DFT results

When SrSbO2Cl (space group #63) is calculated with SevenNet-0+D3(BJ) (machine-learned potential), the lowest q = 0 optical phonon frequency ν_opt (minus sign if imaginary) is 93.35 1/cm.
When a (10-10) film of Y3PSe2 (about 14 Å thick ({211} on the underlying cubic axes), with In for the outermost Y) is calculated with PBEsol, the work function φ is 4.18 eV.